Calculated properties

- silicon dangling bond with C_2O back-bonds near the interface of a SiO₂ layer on 3C-SiC(001), 0.8 Å into the 3C-SiC from interface 1, total charge 0, reaction: Si• + H2O → Si-OH + H: LC-ωPBE + transition-state theory with a kT/h prefactor (remark: one path at one site in one model; the bonds that change differ from those named; a higher saddle may be missing; the products have a lower arrangement; not checked against measurements) decadic logarithm of the ZPVE-corrected rate constant of the reverse reaction in s⁻¹ at 125 °C 0.4, decadic logarithm of the ZPVE-corrected rate constant of the reverse reaction in s⁻¹ at 400 °C 5.8
- Si dangling bond back-bonded to three Si atoms near the Al₂O₃/Si(001) interface, 0.5 Å into the Si from interface 2, the lower (001) face of Si against Al2O3, total charge 0, reaction: Si-H + H2O → Si-OH + H2: r2SCAN+rVV10 + transition-state theory with a kT/h prefactor (remark: one path at one site in one model; not checked against measurements) decadic logarithm of the ZPVE-corrected rate constant of the reverse reaction in s⁻¹ at 125 °C -14.1, decadic logarithm of the ZPVE-corrected rate constant of the reverse reaction in s⁻¹ at 400 °C -2.8